Calculated properties

formula  case  theory  remark  result
the gas-phase dissociative ionization e⁻ + SbH2Et → SbH2⁺ + C2H5 + 2 e⁻  -  r2SCAN-D4//ωB97X-D3(BJ)  not checked against measurements  0 K thermochemical limit for the reaction 10.90 eV
Br⁻ formation from gaseous GaHBr by electron-induced ion-pair dissociation, leaving GaH⁺  -  ωB97M-V//ωB97X-D3(BJ)  not checked against measurements  0 K thermochemical limit for the reaction 7.45 eV
the gas-phase reaction Fe(iPr-amd)2 + NH3 → Fe(NH2)(iPr-amd) + HiPr-amd  iPr-amd: N,N'-diisopropylacetamidinato  r2SCAN-D4//PBE0-D3(BJ)  not checked against measurements; the saddle lies below the separated products; the reactants first form a complex; the barrier from the reactants' complex may be much higher  single-step enthalpy barrier at 298 K from separated reactants -24.5 kJ/mol
AlN  B<sub>Al</sub>–N<sub>i</sub> center, in its lowest form at each charge  DFT-r2SCAN  the spin is unsure; not checked against measurements  V<sub>rel</sub> (q = +1, E<sub>F</sub> = VBM) 1.4 Å^3; relaxation volume for q = +1, E<sub>F</sub> at the CBM 8.2 Å^3; strain derivative of the defect formation energy, dE_f/dε, for biaxial tension in the (001) plane, q = +1, E<sub>F</sub> at the VBM 12 meV/%; strain derivative of the defect formation energy for uniaxial stress along [100] (tensile strain positive), charge state +1, E<sub>F</sub> at the VBM, minimum over defect orientations -40 meV/%; maximum strain derivative of the defect formation energy over orientations, uniaxial tension along [100], charge state +1, Fermi level at the VBM 92 meV/%